Calculated properties

orthorhombic HfPbSe3 [No. 63]
functional: r2SCAN meta-GGA
E_f: -1.15 eV/atom

tetragonal AlCd2CuTe4 [No. 121]
functional: HSE06 hybrid DFT
net spin moment: 0.00 μB/atom

ilmenite-type O3SbTl
functional: r2SCAN+rVV10
crystallographic density D_x: 7.21 g cm⁻³
energy relative to competing phases: -82 meV atom⁻¹
atomization energy per atom: 4.17 eV/atom

monoclinic S4W [No. 8]
functional: r2SCAN+D4
net spin moment: 0.00 μB/atom

tetragonal FrLaO2 [No. 122]
functional: r2SCAN, of the electrons alone, at long wavelengths
n: 1.847
optical birefringence: 0.043

tetragonal BC2Sc2 [No. 139]
functional: DFT (PBEsol)
electrical resistivity of a square nanowire 8 nm wide at 300 K: 17.3 μΩ cm
density × phonon-limited electrical resistivity at 300 K: 62.0 μΩ cm g/cm³

trigonal Na2S2Sr [No. 164]
functional: HSE06 hybrid DFT
calculated bandgap: 4.02 eV

KBCN [Cc]
functional: r2SCAN+rVV10
average volume per atom: 17.8 Å³ per atom